| crystal | symmetry | method | result |
|---|---|---|---|
| Y2GeMoO8 | #82 | r2SCAN with spin–orbit coupling | VB spin splitting 10 meV; conduction-band spin splitting 0.00 meV |
| Ba-Pd-Pt compound Ba8Pd5Pt | #82 | r2SCAN meta-GGA | mean Bader basin volume V_Bader of Ba 29.6 Å^3; mean Bader basin volume V_Bader of Pd 38.5 Å^3; mean Bader basin volume V_Bader of Pt 39.7 Å^3 |